Calculations on O-vacancy defect near the interface of an amorphous Al₂O₃ film on amorphous SiO₂ (2.1 Å into the amorphous Al2O3 from interface 2, at a site bonded to 3 Al) with hybrid DFT (HSE06) (remark: one site in one model; a metastable level; includes a wider rearrangement of the stack; not converged with the cell's size; a lower structure may be missing; this method missed its lab check; includes rebonding) yield a vertical level above valence band of amorphous Al2O3 (charge +1 to +2) of 1.70 eV, a relaxation energy after the vertical transition (charge +1 to +2) of 2.01 eV and a mass-weighted displacement ΔQ between the charge states (+2/+1) of 4.3 amu^½ Å.